Computed values

ωB97X-D3(BJ) gives the product complex of the gas-phase silylation Ni(CH2CHCH2)Cp + Si2H6 → Ni(SiH3)Cp + SiH3CH2CHCH2 (multiplicity: singlet) a Ni-C bond length (bond that breaks during the reaction) of 1.98 Å, a MBO(Ni–C) for the bond broken during the reaction of 1.33, a length of the silicon–silicon bond that breaks during the reaction of 3.86 Å, a Mayer bond order of the breaking Si–Si bond of 0.00, a Ni-Si bond distance (bond that forms during the reaction) of 2.20 Å and a Mayer bond order (MBO) of the Ni–Si bond created during the reaction of 0.84.

ωB97X-D3(BJ) gives the gas-phase ligand exchange Ni(CH2CHCH2)Cp + Zn(C2H5)2 → Ni(C2H5)Cp + Zn(CH2CHCH2)(C2H5) a Ni-C distance (new bond, first product) of 1.87 Å, a BO_Mayer(Ni–C) of the new bond in product 1 of 0.89, a net atomic charge of Ni in the first product by Hirshfeld partitioning of 0.09 e, a d(Zn–C) of the new bond in the second product of 1.96 Å, a Mayer bond order of the second product's new zinc–carbon bond of 1.02 and a Hirshfeld charge on Zn in the second product of 0.49 e.

ωB97X-D3(BJ) predicts that the product complex of the gas-phase ligand exchange Ni(CH2CHCH2)Cp + SiH2Cl2 → NiCpCl + SiH2ClCH2CHCH2 (multiplicity: singlet) has a Ni-C bond length (bond that breaks during the reaction) of 2.03 Å, a MBO(Ni–C) for the bond broken during the reaction of 1.18, a Si-Cl bond length (bond that breaks during the reaction) of 3.66 Å, a MBO(Si–Cl) for the bond broken during the reaction of 0.00, a Ni-Cl bond distance (bond that forms during the reaction) of 2.18 Å and a Mayer bond order (MBO) of the Ni–Cl bond created during the reaction of 0.85.

ωB97X-D3(BJ) gives gaseous Ni(CO)(PF3) (name: carbonyl(trifluorophosphine)nickel) a Ni–C distance of 1.771 Å, a Ni–P distance of 2.058 Å and an angle C-Ni-P of 138 degrees.

ωB97X-D3(BJ) predicts that the gas-phase silylation NiCp2 + SiH4 → Ni(SiH3)Cp + CpH has a length of the reacting Ni–C bond in the first reactant of 2.19 Å, a MBO(Ni–C) for the reacting bond in the first reactant of 1.87, a Hirshfeld charge of Ni in the first reactant of 0.23 e, a reacting H-Si bond distance in reactant 2 of 1.48 Å and a MBO(H–Si) for the reacting bond in the second reactant of 0.96.

PBE0-D3(BJ) gives gaseous Ni(CO)3(PMe3) a r(Ni-C) between the central atom and the ligand of 1.780 Å, a r(Ni-P) between the central atom and the ligand of 2.198 Å, a central Ni atomic charge from intrinsic atomic orbitals of 0.60 e and a q_Bader(Ni), central atom of 0.35 e.

ωB97X-D3(BJ) gives the reactant complex of the gas-phase ligand exchange Ni(CH2CHCH2)Cp + Al(CH3)3 → Ni(CH3)Cp + Al(CH2CHCH2)(CH3)2 (singlet) a Ni-C bond length (bond that breaks during the reaction) of 1.96 Å, a MBO(Ni–C) for the bond broken during the reaction of 2.01, an Al-C bond length (bond that breaks during the reaction) of 1.97 Å, a MBO(Al–C) for the bond broken during the reaction of 1.06, a Ni-C bond distance (bond that forms during the reaction) of 3.63 Å and a Mayer bond order (MBO) of the Ni–C bond created during the reaction of 0.00.

ωB97X-D3(BJ) gives the gas-phase silylation Ni(CH2CHCH2)Cp + SiH2Cl2 → Ni(SiHCl2)Cp + CH3CHCH2 a length of the reacting Ni–C bond in the first reactant of 1.94 Å, a MBO(Ni–C) for the reacting bond in the first reactant of 1.96, a Hirshfeld charge of Ni in the first reactant of 0.10 e, a reacting H-Si bond distance in reactant 2 of 1.47 Å and a MBO(H–Si) for the reacting bond in the second reactant of 0.94.

ωB97X-D3(BJ) predicts that gaseous Ni(CO)2(SMe2) (name: dicarbonyl(dimethyl sulfide)nickel) has a center-to-ligand Ni-C separation of 1.779 Å, a Ni–S distance of 2.193 Å, a C–Ni–C angle of 122 degrees and an angle C-Ni-S of 119 degrees.

ωB97X-D3(BJ) gives the transition state of the gas-phase ligand exchange Ni(CH2CHCH2)Cp + SiH2Cl2 → NiCpCl + SiH2ClCH2CHCH2 (singlet path) (remark: spin-contaminated) a bond-breaking Ni···C distance of 2.08 Å, a Mayer bond order (MBO) of the Ni–C bond being broken of 0.65, a bond-breaking Si···Cl distance of 2.66 Å, a Mayer bond order (MBO) of the Si–Cl bond being broken of 0.27, a forming Ni–Cl bond length of 2.19 Å and a Mayer bond order of the forming Ni-Cl bond of 0.78.

ωB97X-D3(BJ) predicts that gaseous Ni(CO)2(N2) (name: dicarbonyl(dinitrogen)nickel) has a center-to-ligand Ni-C separation of 1.789 Å, a center-to-ligand Ni-N separation of 1.893 Å, a C–Ni–C angle of 120 degrees and an angle C-Ni-N of 120 degrees.

ωB97X-D3(BJ) gives the gas-phase ligand exchange NiCp2 + Al(CH3)3 → Ni(CH3)Cp + Al(CH3)2Cp a Ni-C distance (new bond, first product) of 1.95 Å, a BO_Mayer(Ni–C) of the new bond in product 1 of 1.05, a net atomic charge of Ni in the first product by Hirshfeld partitioning of 0.28 e, a d(Al–C) of the new bond in the second product of 2.26 Å, a Mayer bond order of the second product's new aluminum–carbon bond of 1.88 and a Hirshfeld charge on Al in the second product of 0.50 e.

ωB97X-D3(BJ) predicts that gaseous Ni(CO)(PMe3) (name: carbonyl(trimethylphosphine)nickel) has a center-to-ligand Ni-C separation of 1.731 Å, a Ni–P distance of 2.200 Å and an angle C-Ni-P of 179 degrees.

ωB97X-D3(BJ) gives the product complex of the gas-phase silylation Ni(CH2CHCH2)2 + Si2H6 → Ni(CH2CHCH2)(SiH3) + SiH3CH2CHCH2 (singlet) a Ni-C bond length (bond that breaks during the reaction) of 1.99 Å, a MBO(Ni–C) for the bond broken during the reaction of 1.23, a length of the silicon–silicon bond that breaks during the reaction of 4.05 Å, a Mayer bond order of the breaking Si–Si bond of 0.00, a Ni-Si bond distance (bond that forms during the reaction) of 2.25 Å and a Mayer bond order (MBO) of the Ni–Si bond created during the reaction of 0.72.

ωB97X-D3(BJ) predicts that an intermediate in the gas-phase exchange of ligands between Ni(CH₂CHCH₂)₂ and BH₃ to give NiH(CH₂CHCH₂) and BH₂CH₂CHCH₂ (2S+1 = 1, both reactant-side and product-side bonds present) has a Ni-C bond length (bond that breaks during the reaction) of 2.16 Å, a MBO(Ni–C) for the bond broken during the reaction of 0.85, a B-H bond length (bond that breaks during the reaction) of 1.32 Å, a MBO(B–H) for the bond broken during the reaction of 0.58, a Ni-H bond distance (bond that forms during the reaction) of 1.65 Å and a Mayer bond order (MBO) of the Ni–H bond created during the reaction of 0.39.

ωB97X-D3(BJ) predicts that the transition state of the gas-phase silylation Ni(CH2CHCH2)Cp + Si2H6 → Ni(SiH3)Cp + SiH3CH2CHCH2 (via the spin-singlet route) has a bond-breaking Ni···C distance of 2.08 Å, a Mayer bond order (MBO) of the Ni–C bond being broken of 0.42, a Si···Si distance (breaking bond) of 3.11 Å, a Si-Si Mayer bond order (breaking bond) of 0.11, a forming Ni–Si bond length of 2.22 Å and a Mayer bond order of the forming Ni-Si bond of 0.80.